Simulation summary

Formula; Symmetry; Method; Energy of formation [eV per atom]; experiment
Cs3GeTeS3; C2/m, #12; DFT (r2SCAN); -1.09; -
SnAu3Cs4; I-43m, #217; DFT (r2SCAN); -0.33; -
Nb3TiYCa3O12; Pc, #7; DFT (r2SCAN); -3.16; -
sphalerite (ZnS); -; DFT (r2SCAN); -0.98; formation enthalpy = -203 kJ/mol (zinc blende, 298 K)
SnHfYN3; C2/m, #12; r²SCAN+rVV10; -1.28; -
CoSnF7; P21/c; r²SCAN+U+rVV10; -2.41; -
V4MnFe2; P4/mmm; DFT (r2SCAN); -0.09; -
ScMnN2; I41/amd, #141; hybrid DFT (HSE06); -1.19; -
LiCoCr4S8; F-43m; DFT (r2SCAN); -1.01; -
Y3GeTaCl5; P21/m, #11; r²SCAN+rVV10; -1.98; -
ZrTa2O8; F222, #22; DFT (r2SCAN); -2.82; -
V2ScGe; P4/mmm, #123; DFT (r2SCAN); -0.47; -